DFT results

the reaction Ru(acac)2(CO)2* → Ru(acac)2(CO)* + CO* on Ru(10-15) precovered with 1.2 acac per nm², 1.69 nm² cell, acac: acetylacetonate | harmonic transition-state theory on optB88-vdW//rev-vdW-DF2 (remark: the same calculation in rev-vdW-DF2 missed its lab check on clean surfaces' barriers; may be too fast, as any rise to the separated fragments isn't counted) | log10 of the forward rate constant in s⁻¹ at 200 °C 9.2 | log10 of the forward rate constant in s⁻¹ at 300 °C 10.0 | log10 of the forward rate constant in s⁻¹ at 400 °C 10.6